* MoS4V in #51: PBE+D3(BJ) (remark: doubtful) electronic DOS in a window of about ±0.4 eV centered on the Fermi energy 0.466 states/eV per atom
* zinc-blende AlAs (110) surface in #216, 6.0 Å film: r2SCAN+D3(BJ) calculated E_g 0.64 eV [experiment: bulk AlAs (F-43m): band gap = 2.16 eV (approximate)]
* BiBr2CrS2 in #25, isolated sheet, 2 layers: DFT (LDA) net magnetization 0.50 μB per atom
* CTa in #186, v_C⁰ defect (site 3 of 3), 36-atom cell, Ta-rich: revPBE (remark: doubtful: it includes the strain energy of another functional's geometry) E_f 1.23 eV
* Pt2Mo-type MoNi2: DFT-PBE (remark: doubtful: it includes the strain energy of another functional's geometry) ΔE_f -0.08 eV per atom
* AlB2-type B2V, Va_V⁰ defect, 24-atom cell: SCAN electronic DOS in a window of about ±0.4 eV centered on the Fermi energy 0.307 states/eV per atom
* ordered Hf0.6Zr0.4N in #12, Sn_Hf defect (site 2 of 2), 1 in 9: DFT-PBE electronic DOS in a window of about ±0.4 eV centered on the Fermi energy 0.288 states/eV per atom
* KRbSe3 in #8: PET-OMat-S+D3(BJ) (machine-learned potential) ΔE_f -0.83 eV per atom
* GeH in #164, isolated sheet, 1 layer: MS2 hole eff. mass (directional harmonic avg.) 0.130 mₑ
* GaIn2P3 in #8: DFT-r2SCAN volume per atom 23.8 Å³/atom
* MoSeTe in #156, isolated sheet, 2 layers: rVV10 calculated minimum direct band gap 1.265 eV
* As2CdSn in #166: DFT-r2SCAN a-axis length 3.997 Å, c lattice constant 19.80 Å
* 2H-CuInO2 (11-20) surface, 6.6 Å film: DFT-PBEsol EA 4.41 eV
* NbWAlC in P63mc, neutral W vacancy, 32-atom cell, from the pure elements: PET-OMat-S (machine-learned potential) E_f 1.66 eV
* AlGaO3 (11-20) surface in #161, 4.9 Å film: DFT-PBE avg. NN distance r_NN 1.846 Å, vertical distance between the film's topmost and bottommost nuclei 4.318 Å, minimum distance between any two atoms 1.770 Å
* CdHg2Te3, (010) surface slab, about 14 Å thick ({110} on the underlying cubic axes), with S for the outermost Te: DFT-PBE EA 4.90 eV